First-principles data

Compound  Symmetry  Theory  Remark  Result
SnCs2Br5F  I4mm  r²SCAN+rVV10  -  nearest neighbours (Sn–F) 1.97 Å; nearest neighbours (Sn–Br) 2.62 Å; nearest neighbours (Cs–Br) 3.75 Å
InAg2Ca2  P4/mbm  r²SCAN  metallic, and in good metals electrons carry most of the heat  bulk over shear modulus 2.73; longitudinal sound speed 3.52 km/s; transverse sound speed 1.75 km/s; mean sound speed 1.96 km/s; Debye temperature 199 K; minimum lattice thermal conductivity 0.46 W/(m K)
Al3NiSr  Pnma  r²SCAN  -  unscreened plasma energy of free electrons 3.43 eV; least unscreened plasma energy over polarisations 2.81 eV; lowest plasmon 13.64 eV; sunlight absorbed by an opaque piece 42 %; daylight through a 10 nm film 25 %; width of hyperbolic range 0.00 eV
La2Rh6B  Fm-3m  r²SCAN  -  wavelength (dip in reflectance) 430 nm; reflectance (dip in reflectance) 33 %
InAu3Pd4  I4/mmm  r²SCAN  -  reflectance (450 nm) 54 %; reflectance (550 nm) 60 %; reflectance (633 nm) 63 %; reflectance (650 nm) 64 %
niobium ditelluride  P63/mmc  r²SCAN+rVV10  -  net magnetic moment 0.30 μB/atom
Rh8LaCa3  R3m  r²SCAN  -  shear modulus 50.2 GPa; Young's modulus 134 GPa; Poisson ratio 0.34; density 8.35 g/cm³; hydrostatic bulk modulus 138 GPa; universal anisotropy index 0.23
Ti2CBi  P63/mmc  r²SCAN  -  interband ε2 (0.5 eV) 46; interband ε2 (0.75 eV) 39; interband ε2 (1 eV) 32; interband ε2 (1.25 eV) 25; interband ε2 (1.5 eV) 21; interband ε2 (2 eV) 18